First-principles data

formula, symmetry, system, functional, remark, result
4H-SiC, -, "beryllium–magnesium defect pair (Be(Si)–Mg(Si)), 4H polytype, charge 0, spin 1, on the hexagonal site of Si and the hexagonal site of Si, about C1 symmetry, nucleus: C with 3 Si at 1.86 to 1.90 Å, 5.52 Å from the atom with the most spin", PBEsol on HSE06 geometries, may be spin-contaminated, ¹³C Fermi contact term a -1.49 MHz; ¹³C anisotropic hyperfine parameter b (A∥ = a + 2b) -1.10 MHz; Voronoi atomic spin population ρ -0.016 electrons
C, Fd3̄m, "magnesium–tin defect pair (Mg(C)–Sn(C)), charge +2, spin 1, about C3v symmetry, nucleus: C with 4 C at 1.51 to 1.56 Å, 1.51 Å from the atom with the most spin, mean of 6 alike", r²SCAN on HSE06 geometries, probably depends on the cell's size; in a test radical the isotropic part was over 25% off the all-electron value, ¹³C Fermi contact term a -3.17 MHz; ¹³C anisotropic hyperfine parameter b (A∥ = a + 2b) 1.15 MHz